DFT results

Q: What does LDA give for rock-salt ScN (Fm-3m) (+0.8% biaxial strain in the (001) plane)?
A: The N(E) within ~0.2 eV of E_F is 0.030 states/eV per atom.